At the RPA@PBEsol level, the calcium manganese phosphide CaMn2P2 in No. 139 (no spin) (remark: doubtful: it includes the strain energy of another functional's geometry) shows an energy relative to the FM-initialized state of 57.18 meV per Mn atom.
According to PBEsol, Mn2HfTeO8 in No. 65 (no spin) has an energy relative to the FM-initialized state of 1033 meV per Mn atom.
According to LDA, the lanthanum manganese platinum arsenide La2MnPt3As4 in No. 115 (no spin) (remark: doubtful: it includes the strain energy of another functional's geometry) has an energy relative to the FM-initialized state of 84.47 meV per Mn atom.
At the HSE06 level, Y3MnAl3SiGe in P-6 (spins alternating (10-11) planes) (remark: doubtful: it includes the strain energy of another functional's geometry) shows an energy relative to the FM-initialized state of -263.6 meV per Mn atom.
According to r2SCAN, BaLa2MnS5 in I4/mcm (no spin) has an energy relative to the FM-initialized state of 2642 meV per Mn atom.
At the BEEF-vdW level, intermetallic HfMn2Ga5 in No. 139 (spins alternating (110) planes) (remark: doubtful: it includes the strain energy of another functional's geometry) shows an energy relative to the FM-initialized state of 147.6 meV per Mn atom.
At the PBEsol level, intermetallic MnPd8 in No. 139 (spins alternating (001) planes) (remark: doubtful) shows an energy relative to the FM-initialized state of -37.99 meV per Mn atom.
According to r2SCAN, MgMnSn in P4/nmm (spins alternating (110) planes) (remark: doubtful: it includes the strain energy of another functional's geometry) has an energy relative to the FM-initialized state of -78.78 meV per Mn atom.